Task: estimate the LDA result for In$_4$RhCu [I422] (remark: doubtful: it includes the strain energy of another functional's geometry).
Answer: formation enthalpy -0.21 eV atom⁻¹

Q: What does LDA give for OCl2 [I41/amd]?
A: The calculated minimum direct energy gap is 0.694 eV.

Q: What does r2SCAN give for Cd$_5$PbSSe$_5$ [R3]?
A: The electron effective mass is 0.22 m0.

Task: estimate the rVV10 result for Sb$_2$Se$_2$Te [R-3m] ([11-20] axis strained uniaxially by -3%).
Answer: minimum optical phonon frequency ω$_{min}$ at the Γ point (imaginary modes negative) 38.02 cm-1